Computed values

- triclinic KC2N5H4O6 [No. 1]: SCAN+rVV10 (remark: doubtful: it includes the strain energy of another functional's geometry) ΔEf -0.55 eV/atom